CaAl$_{12}$Si$_4$O$_{27}$ [#147], absolute temperature 300 K | r²SCAN | lattice thermal conductivity along the a axis: 8.9 W/(m·K) | lattice contribution to the b-axis thermal conductivity: 8.9 W/(m·K) | phonon thermal conductivity parallel to c: 9.6 W/(m·K)
ilmenite cobalt(II) titanate, absolute temperature 300 K | r²SCAN+U | phononic part of the thermal conductivity: 10 W/(m·K) | lattice thermal conductivity κ$_l$ in the absence of isotopic disorder: 10 W/(m·K) | phonon thermal conductivity for a grain size of 100 nm: 6.2 W/(m·K) | phononic thermal diffusivity: 3.3 mm²/s | isochoric heat capacity per unit volume: 3.05 MJ/(m³ K) | C$_v$-weighted anharmonic phonon linewidth as % of frequency: 2.2
ScOBr [Pmmn], at 600 K | r²SCAN+rVV10 | lattice contribution to the b-axis thermal conductivity: 3.9 W/(m·K)
Cs2NaFeF6 [Fm-3m], at 300 K | r²SCAN+U | phononic part of the thermal conductivity: 1.7 W/(m·K) | lattice thermal conductivity κ$_l$ in the absence of isotopic disorder: 1.7 W/(m·K) | phonon thermal conductivity for a grain size of 100 nm: 1.3 W/(m·K) | phononic thermal diffusivity: 0.76 mm²/s | isochoric heat capacity per unit volume: 2.25 MJ/(m³ K) | C$_v$-weighted anharmonic phonon linewidth as % of frequency: 4.8
K$_2$ThTeO$_6$ [#225], absolute temperature 600 K | r²SCAN | phononic part of the thermal conductivity: 2.9 W/(m·K) | lattice thermal conductivity κ$_l$ in the absence of isotopic disorder: 2.9 W/(m·K) | phonon thermal conductivity for a grain size of 100 nm: 2.5 W/(m·K) | phononic thermal diffusivity: 1.1 mm²/s | isochoric heat capacity per unit volume: 2.60 MJ/(m³ K) | C$_v$-weighted anharmonic phonon linewidth as % of frequency: 4.7
rhombohedral TiAg<sub>2</sub>I<sub>6</sub>O<sub>18</sub> [#148], T = 300 K | r²SCAN | lattice thermal conductivity along the a axis: 1.2 W/(m·K) | lattice contribution to the b-axis thermal conductivity: 1.2 W/(m·K) | phonon thermal conductivity parallel to c: 0.86 W/(m·K)
Sr$_3$Te$_2$S [#139], absolute temperature 300 K | r²SCAN+rVV10 | phononic part of the thermal conductivity: 3.5 W/(m·K) | lattice thermal conductivity κ$_l$ in the absence of isotopic disorder: 3.6 W/(m·K) | phonon thermal conductivity for a grain size of 100 nm: 2.4 W/(m·K) | phononic thermal diffusivity: 3.0 mm²/s | isochoric heat capacity per unit volume: 1.19 MJ/(m³ K) | C$_v$-weighted anharmonic phonon linewidth as % of frequency: 5.2
BaCaMgAsP [#36], absolute temperature 600 K | r²SCAN+rVV10 | phononic part of the thermal conductivity: 1.4 W/(m·K) | lattice thermal conductivity κ$_l$ in the absence of isotopic disorder: 1.4 W/(m·K) | phonon thermal conductivity for a grain size of 100 nm: 1.1 W/(m·K) | phononic thermal diffusivity: 0.93 mm²/s | isochoric heat capacity per unit volume: 1.50 MJ/(m³ K) | C$_v$-weighted anharmonic phonon linewidth as % of frequency: 3.4
RuO$_2$F [#52], absolute temperature 600 K | r²SCAN | phononic part of the thermal conductivity: 4.6 W/(m·K) | lattice thermal conductivity κ$_l$ in the absence of isotopic disorder: 4.7 W/(m·K) | phonon thermal conductivity for a grain size of 100 nm: 3.7 W/(m·K) | phononic thermal diffusivity: 1.6 mm²/s | isochoric heat capacity per unit volume: 2.87 MJ/(m³ K) | C$_v$-weighted anharmonic phonon linewidth as % of frequency: 3.3
BaGaF5 [P212121], at 300 K | r²SCAN | phononic part of the thermal conductivity: 1.2 W/(m·K) | lattice thermal conductivity κ$_l$ in the absence of isotopic disorder: 1.3 W/(m·K) | phonon thermal conductivity for a grain size of 100 nm: 1.1 W/(m·K) | phononic thermal diffusivity: 0.49 mm²/s | isochoric heat capacity per unit volume: 2.54 MJ/(m³ K) | C$_v$-weighted anharmonic phonon linewidth as % of frequency: 4.0
GdScBr$_6$ [#5], absolute temperature 300 K | r²SCAN+rVV10 | lattice thermal conductivity along the a axis: 0.79 W/(m·K) | lattice contribution to the b-axis thermal conductivity: 0.76 W/(m·K) | phonon thermal conductivity parallel to c: 0.38 W/(m·K)
Mg$_2$GeSe$_4$ [#121], absolute temperature 600 K | r²SCAN+rVV10 | lattice thermal conductivity along the a axis: 1.6 W/(m·K) | lattice contribution to the b-axis thermal conductivity: 1.6 W/(m·K) | phonon thermal conductivity parallel to c: 2.4 W/(m·K)